First-principles data

CH2NH* → CH2N* + H* on Al/Ir-terminated IrAl(110) was studied in harmonic transition-state theory on rev-vdW-DF2 (remark: this method missed its lab check on barriers), where its 200 °C forward rate constant, log10(k/s⁻¹) equals 3.1, its 300 °C forward rate constant, log10(k/s⁻¹) equals 5.0, its 400 °C forward rate constant, log10(k/s⁻¹) equals 6.3, its log10 kb (s⁻¹ per site, unit coverages) at 300 °C equals 0.2 and its log10 of the reactive sticking probability at 300 °C equals -0.1.
Within PBEsol on HSE06 geometries, interstitial Fe in monoclinic HfO2 (P21/c) (charge +3, spin 3/2, about Ci symmetry, nucleus: Hf with 7 O at 2.04 to 2.29 Å, 3.8 Å from the atom with the most spin, mean of 2 alike) is found to have a net unpaired spin inside the atomic Voronoi polyhedron of 0.003 electrons.
A Cl atom (in CH3AlCl; bonded to Al) of reacted AlMe2Cl (split into CH3AlCl (on Ge) and CH3 (on Ge)) on bare Ge(100), with buckled dimers (p(2×2)) (coverage 0.78 per nm²) was studied in r2SCAN ΔSCF on r2SCAN+rVV10 geometries (remark: not checked against measurements; other products may be lower), where its core-level Cl 2p3/2 binding-energy shift (relative to Cl bonded to Al in gaseous AlMe2Cl) equals -2.09 eV, its initial-state part of the Cl 2p3/2 shift (relative to Cl bonded to Al in gaseous AlMe2Cl) equals -0.24 eV and its final-state (screening) part of the Cl 2p3/2 shift (relative to Cl bonded to Al in gaseous AlMe2Cl) equals -1.85 eV.
Within PBEsol ΔSCF on r2SCAN geometries, a complex of a vacant Sn site and a Nb atom occupying a Sn lattice site in rutile tin dioxide (charge -3, atom: O with 1 Nb at 1.82 Å and 1 Sn at 2.00 Å, 1.8 Å from the defect) (remark: such values missed their lab check) is found to have a ΔBE(O 1s) vs. defect-free bulk of -1.39 eV.
Within harmonic transition-state theory on optB88-vdW//rev-vdW-DF2, CH2NH2(ads) → CH2(ads) + NH2(ads) on mixed-terminated (Al/Rh) RhAl(110) (remark: the same calculation in rev-vdW-DF2 missed its lab check on barriers) is found to have a 200 °C forward rate constant, log10(k/s⁻¹) of 2.2, a 300 °C forward rate constant, log10(k/s⁻¹) of 4.2, a 400 °C forward rate constant, log10(k/s⁻¹) of 5.6 and a log10 kb (s⁻¹ per site, unit coverages) at 300 °C of 4.7.
Within r2SCAN+rVV10, the reaction B-C + H2 → B-H + H-C of one molecule with one B-C bond in amorphous SiBCN with 8 at.% H (Si28B24N54C8H10 model) (at one 1.61 Å bond picked as typical, with the attacked B bonded to 2 N and 1 C, and the leaving C to 1 B and 3 Si at angles of 102°, 110° and 132° to the bond, with the molecule beside it, before it reacts) (remark: the glass is a bond-switching model) is found to have a B–C distance (attacked atom to leaving atom) of 1.61 Å, a r(B_attacked–H_mol) for the molecule's attacking atom of 3.99 Å, a r(attacking H···transferred H) of 0.75 Å and an internuclear distance r from the migrating H to the leaving-group C of 4.33 Å.
An In atom occupying a Si lattice site in β-silicon nitride was studied in hybrid DFT (HSE06), where its d_min(In–N), q = 0 equals 1.99 Å, its off-center distance of the In dopant, charge state 0 equals 0.12 Å, its d_min(In–N), q = -1 equals 2.01 Å, its off-center distance of the In dopant, charge state -1 equals 0.10 Å, its d_min(In–N), q = -3 equals 2.20 Å and its off-center distance of the In dopant, charge state -3 equals 1.93 Å.
CO(ads) → C(ads) + O(ads) on Ru(0001) was studied in rev-vdW-DF2, where its C-O bond length in the transition state (breaking bond) equals 1.77 Å, its absolute value of the transition-state imaginary frequency, frozen slab equals 498 cm^-1, its net Bader charge of the adsorbate at the transition state equals -1.10 e and its zero-point energy contribution to the forward activation barrier equals -0.09 eV.
Within DFT (r2SCAN), a Co atom occupying a C lattice site in niobium carbide (NbC) (Fm-3m, cubic) (remark: not checked against measurements) is found to have a solution energy of Co relative to bulk Co and diamond of 2.79 eV.
Within r2SCAN+rVV10, CH2F2 adsorbate on a clean NiSi(010) substrate, space group Pnma (No. 62, standard setting), b shortest (molecularly adsorbed at 0.89 per nm²) (remark: the thin slab distorts; the surface is metastable, as it has a lower form; at best metastable, as a reacted form is lower in r2SCAN+rVV10) is found to have a surface deformation energy of 0.01 eV, an adsorbate deformation energy of 0.01 eV, an interaction energy between the distorted adsorbate and distorted surface of -0.34 eV, an Ec^nl contribution to E_ads of -0.17 eV, a zero-point energy change upon adsorption (ΔZPE) of 0.02 eV and a largest harmonic wavenumber of the adsorbed species of 3112 cm^-1.
Within LAK on r2SCAN geometries, an In atom (neighbours O at 2.10, 2.12, 2.14, 2.17 and 2.23 Å; nearest metal Ga at 3.15 Å; 2.13 Å from the defect) at an O vacancy (charge +1; the missing O was bonded to 1 In and 2 Ga; nearest metals Ga at 1.7 Å, In at 2.1 Å, Ga at 2.3 Å, Ga at 3.2 Å and Ga at 3.7 Å) in amorphous oxide with a metal composition of In:Ga:Zn = 2:3:1 (remark: not checked against measurements; a learned potential made the glass; the isotropic part lacks core polarization; this form is never the stable one in HSE06) is found to have a ¹¹⁵In isotropic hyperfine coupling constant of 285 MHz, a smallest-magnitude principal value of the ¹¹⁵In hyperfine tensor of 261 MHz, a ¹¹⁵In hyperfine coupling tensor principal component (intermediate in magnitude) of 262 MHz and an A_max(¹¹⁵In) (hyperfine principal value of largest magnitude) of 331 MHz.
A Si atom occupying a N lattice site in wurtzite aluminum nitride (charge +1, spin 1, about Cs symmetry, nucleus: Al with 3 N at 1.84 to 1.87 Å and 1 Si at 2.31 Å, 2.31 Å from the atom with the most spin, mean of 2 alike) was studied in PBEsol on HSE06 geometries (remark: the isotropic part lacks core polarization), where its a_iso(²⁷Al) equals 30.7 MHz and its ²⁷Al anisotropic hyperfine constant b (A∥ = a + 2b) equals 7.80 MHz.
Within ωB97M-V/SMD//B3LYP-D4, the aqueous cleavage of the Si-N bond of Si(NHSiH3)2(OH)-NHSiH3 (a cluster model of silicon nitride) by OH⁻ (3 further explicit waters, etchant at 1 mol/L, an alternative to the lowest path found, associative path) (remark: this method missed its lab check; ωB97M-V's Si-N barriers are far below those from measured etch rates) is found to have a free energy of activation ΔG_act (25 °C, max. rise from reactants or any prior minimum) of 60.6 kJ/mol.
Within r2SCAN+rVV10 on rescaled rev-vdW-DF2 geometries, outward migration of boron at the Si-terminated (112) face of tetragonal MoSi2 (B_sub → B_ads at 1.2 atoms nm⁻², minimum-energy sites, subsurface site taken within the first 2.15 Å) (remark: not checked against measurements) is found to have a ZPE-uncorrected overall barrier of 0.98 eV.
Within r2SCAN-D4//ωB97X-D3(BJ), the gas-phase dissociative ionization e⁻ + La(tBu)Cl2 → LaCl2⁺ + tBu + 2 e⁻ (remark: not checked against measurements) is found to have a thermodynamic threshold energy at 0 K of 8.20 eV.
Cu2HfIn (Fm-3m) (r2SCAN structure) was studied in r2SCAN + Boltzmann transport with a constant mean free path (remark: not checked against measurements), where its orbital MR (B ⊥ I, Bλ = 100 T nm, three-axis average) equals 0.22 %, its orbital MR (B ⊥ I, Bλ = 1000 T nm, three-axis average) equals 11 %, its longitudinal orbital magnetoresistance Δρ/ρ at Bℓ = 100 T nm, averaged over three axes equals 0.28 % and its longitudinal orbital magnetoresistance Δρ/ρ at Bℓ = 1000 T nm, averaged over three axes equals 13 %.
Within transition-state theory on HSE06-D3(BJ)//r2SCAN+rVV10, butylphosphonic acid adsorbed on Si(100)-(2×1) with two H per dimer, one on each dimer atom (1.18 nm² supercell) (remark: not checked against measurements) is found to have a log10 of the molecular desorption rate constant in s⁻¹ at 150 °C of 10.2, a log10 of the molecular desorption rate constant in s⁻¹ at 250 °C of 11.8 and a log10 of the molecular desorption rate constant in s⁻¹ at 350 °C of 12.9.
Within HSE06+rVV10 on r2SCAN+rVV10 geometries, one Bi atom on defect-free freestanding single-layer 1H-MoSe2 (remark: not checked against measurements; assumes that the spin changes freely) is found to have a penetration barrier through the sheet from the landing site of 5.13 eV.
An In atom (bonded to 5 O at 2.04 to 2.19 Å) in amorphous oxide with a metal composition of In:Ga:Zn = 2:2:1 (defect-free, melt-quenched sample 7) was studied in HSE06 on r2SCAN geometries (remark: such values missed their lab check, which had only other elements; a learned potential made the glass; the sign means little, as η is near 1), where its quadrupole coupling constant C_Q of ¹¹⁵In equals -312 MHz.
Within DFT (r2SCAN), a suspended (111)-oriented film, 1.37 nm in thickness, of molybdenum (Mo) (Im-3m, cubic) (thickness 15 ML, temperature 300 K, current direction [10-1]) (remark: not checked against measurements) is found to have a ballistic conductance divided by width (Gb/W) of 8.21 G₀/nm, an area-normalized ballistic conductance of 0.466 ×10¹⁵ S/m², a ratio of ballistic conductance per cross-sectional area to that of the bulk of 0.405 and a conductivity relative to bulk at the same constant relaxation time of 0.126.
An Y atom occupying a C lattice site in 4H-silicon carbide (4H polytype, C k site, charge state +3, off-site Y resembling an interstitial-vacancy pair, free-carrier scattering neglected, defect concentration 1×10²⁰ cm⁻³, directionally averaged) was studied in PBEsol (partly with r2SCAN force constants) + T-matrix and Boltzmann transport (remark: the same calculation in r2SCAN missed its lab check on dopants that give free carriers; the defect's scattering is probably a little low; from a small supercell, whose images affect the defect strongly; sensitive to a small gap between the defect's levels), where its κ_lat at room temperature with boundary scattering (L = 20 nm) equals 19.2 W/mK, its κ_lat at room temperature with boundary scattering (L = 100 nm) equals 33.6 W/mK and its κ_lat at room temperature with boundary scattering (L = 1000 nm) equals 51.1 W/mK.
An O atom (bonded to 3 Ga; 3.53 Å from the defect) at an O vacancy holding one H (charge -1; as H on metal; the missing O was bonded to 1 In and 2 Ga; nearest metals Ga at 1.4 Å, In at 1.9 Å, Ga at 2.1 Å, In at 3.4 Å and Ga at 3.5 Å) in amorphous oxide with a metal composition of In:Ga:Zn = 1:4:1 was studied in LAK on r2SCAN geometries (remark: such values missed their lab check; a learned potential made the glass; metals trap two of the electrons, and in HSE06 such forms are almost never as stable as charge +1), where its NQCC C_Q for ¹⁷O equals 4.82 MHz.
N diffusing outward at the Ir(111) surface (1.7 N/nm², most stable site at 2.15–4.3 Å depth → most stable site at depth ≤ 2.15 Å) was studied in r2SCAN+rVV10 + harmonic transition-state theory on rescaled rev-vdW-DF2 geometries and vibrations, where its rate constant at 200 °C expressed as log₁₀(k/s⁻¹) equals -13.5, its rate constant at 300 °C expressed as log₁₀(k/s⁻¹) equals -8.8 and its rate constant at 400 °C expressed as log₁₀(k/s⁻¹) equals -5.6.
The reaction Si-CH3 + NH3 → Si-NH2 + CH4 of one molecule with one Si-CH3 bond in a-SiC:H with 42 at.% H (modeled as Si40C44H60) (for cleavage of one typical Si–C bond of length 1.89 Å, Si center bound to 4 C, departing C bound to 3 H and 1 Si, angles at C of 111°, 111° and 112° to the bond) was studied in transition-state theory on r2SCAN+rVV10 (remark: not checked against measurements; the glass is a bond-switching model; no tunnelling or back reaction), where its log10 of the attempt frequency in s⁻¹ at 900 °C, including the zero-point energy factor equals 13.5.
The reaction O-SiMe(OMe)2* + H2O → O-SiMe(OH)(OMe)* + MeOH (co-reactant's ligand exchange; following O-H* + SiMe(OMe)3 → O-SiMe(OMe)2* + MeOH; the grafted Si is bonded to one O of the surface) on amorphous SiO2 surface with an OH density of 4.1 nm⁻² (1.45 nm² surface cell) was studied in transition-state theory on RPBE//r2SCAN+rVV10 (remark: r2SCAN+rVV10 missed its lab check on barriers; one patch of a glass that a learned potential made), where its lg(r/s⁻¹) per free surface site, gas → TS, 1 Torr, 100 °C equals -15.9, its lg(r/s⁻¹) per free surface site, gas → TS, 1 Torr, 200 °C equals -12.3, its lg(r/s⁻¹) per free surface site, gas → TS, 1 Torr, 300 °C equals -10.0 and its lg(r/s⁻¹) per free surface site, gas → TS, 1 Torr, 400 °C equals -8.4.
Within HSE06 + transition-state theory with a kT/h prefactor, O-vacancy defect near the interface of an amorphous Al2O3 film on amorphous InGaZn4O7 (6.7 Å into the amorphous InGaZn4O7 from interface 2, total charge +1, reaction: H in the O vacancy → the vacancy + H on a nearby anion) (remark: one path at one site in one model; the products have a lower arrangement; not checked against measurements) is found to have a zero-point-corrected log10 of the reverse reaction rate in s⁻¹ at 125 °C of -6.1 and a zero-point-corrected log10 of the reverse reaction rate in s⁻¹ at 400 °C of 1.9.
the reaction 11/2 [Al(N(CH3)2)3]2(g) + 2 TaF5(g) → Ta2Al(s) + 10 Al(N(CH3)2)2F(g) + 13 CH3NCH2(g) + 13/2 H2(g) was studied in r2SCAN+rVV10//rev-vdW-DF2 (remark: this method missed its lab check, putting depositions too far uphill), where its electronic energy of reaction equals 28.85 eV, its ΔG_rxn (200 °C, each gas at 1 bar) equals 8.37 eV, its ΔG_rxn (300 °C, each gas at 1 bar) equals 4.66 eV and its ΔG_rxn (400 °C, each gas at 1 bar) equals 0.95 eV.
an isolated neutral Sr–Sn atom pair (lowest state found, head-on (180° c.m. scattering), c.m. energies) was studied in scalar-relativistic PBE0 (remark: not checked against measurements), where its classical turning point at 1000 eV equals 0.692 Å and its classical turning point at 3000 eV equals 0.4861 Å.
A full inhibitor layer of butyl(dimethylamino)dimethylsilane (bound by SiMe2(nBu)(NMe2) → SiC8H20N* + ½ H2) on bare copper(111) (surface cell area 1.48 nm², 1.3 molecules nm⁻²) was studied in RPBE//r2SCAN+rVV10 (remark: r2SCAN+rVV10 missed its lab check on layers' densities and losses), where its reaction energy per molecule, averaged over the layer equals 2.02 eV and its reaction energy for re-adsorption of the most weakly bound molecule equals 2.15 eV.
Within rev-vdW-DF2, the reaction Pt(acac)* + H* → Pt* + Hacac* on Pt(111) (Hacac: acetylacetone (enol), acac: acetylacetonate) (remark: the saddle is only one stage's, and another may be higher; DFT didn't follow the whole path) is found to have a Pt-O bond length in the transition state (breaking bond) of 2.10 Å, an O–H distance in the transition state, forming bond of 1.44 Å, an absolute value of the transition-state imaginary frequency, frozen slab of 752 cm^-1, a net Bader charge of the adsorbate at the transition state of 0.28 e and a zero-point energy contribution to the forward activation barrier of -0.04 eV.
An In atom (neighbours O at 2.13, 2.17, 2.18, 2.21, 2.21 and 2.24 Å; nearest metal Zn at 2.96 Å; 4.85 Å from the defect) at an O vacancy (charge +1; the missing O was bonded to 1 In and 3 Zn; nearest metals In at 2.2 Å, Zn at 2.2 Å, Zn at 2.3 Å, Zn at 2.5 Å and Zn at 3.7 Å) in amorphous oxide with a metal composition of In:Ga:Zn = 2:1:2 was studied in HSE06 on r2SCAN geometries (remark: a learned potential made the glass; it may ionize in a larger cell; this form is never the stable one in HSE06), where its spin-up minus spin-down s-electron count in the atomic PAW sphere equals 0.004 electrons, its p-projected spin density integrated over the atomic PAW sphere equals 0.000 electrons and its d-orbital spin population in the atom's PAW sphere equals 0.000 electrons.
Within PBE0-D3(BJ)//ωB97X-D3(BJ), the gas-phase dissociative electron attachment e⁻ + Hacnac → CH3C(O)CHC(CH3)NH⁻ + CH3 (parent molecule: 4-methylamino-3-penten-2-one) (remark: not checked against measurements) is found to have a thermodynamic threshold energy at 0 K of 1.09 eV.